formula & symmetry & system & functional & dNN(Te–Al) at q = +1 [Å] & off-center distance of the Te dopant, charge state +1 [Å] \\
\hline
ordered AlSb₀.₁₂₅As₀.₈₇₅ & F4̄3m, #216 & tellurium incorporated on the arsenic sublattice, ordered alloy, 24g site, CN = 4 (Al), mean bond 2.47 Å & HSE & 2.68 & 0.01 \\